With r2SCAN+U+rVV10, we obtain for K3Mn2I2Cl5 (space group I4/mmm) an in-plane (ab) electron effective mass of 1.3 mₑ.

With r2SCAN, we obtain for Ra2HgF6 (space group Immm) a hole effective mass along the a axis of 2.8 mₑ, a hole effective mass along b of 8.9 mₑ and a m*h,∥c of 24 mₑ.